Simulation summary

DD-PBE0 run on Cl on O's site in amorphous Ga-Zn oxide (Ga:Zn = 5:1) (remark: a learned potential made the glass; not checked against measurements) finished: σ(ΔE_rxn) over sites for filling V_O from ½Cl2 (q = 0 → +1, E_F = E_C) = 0.68 eV
HSE06 ΔSCF on r2SCAN geometries run on zinc-blende gallium antimonide, antimony–gallium divacancy (Va_Sb–Va_Ga), charge -2, atom: Sb with 3 Ga at 2.64 Å, 2.3 Å from the defect (remark: such values missed their lab check, which had only other elements; one k-point can split like atoms by about 0.3 eV) finished: Sb 3d core-level binding energy shift from the defect-free crystal = -0.98 eV